crystal, symmetry, method, Vzz at the Zn nucleus [×10²¹ V/m²], EFG asymmetry (Zn), magnitude of e²qQ/h at the Zn site [MHz], highest-frequency Zn NQR line [MHz], Vzz at the S nucleus [×10²¹ V/m²], EFG asymmetry (S)
ZnY8Te4S3, "R-3m, No. 166", r2SCAN+rVV10, 1.08, 0.00, 3.18, 0.954, 1.16, 0.71